Computed values

Q: What does PET-OMAD-S (machine-learned potential) give for ordered Mg0.25Zn0.75Te0.25Se0.75 [Cm, no. 8]?
A: The heat of formation is -0.70 eV/atom.

Q: What does r2SCAN+rVV10 give for C10H8BrN3O2 [P2_1/m, no. 11] (remark: doubtful: it includes the strain energy of another functional's geometry)?
A: The heat of formation is -0.07 eV/atom.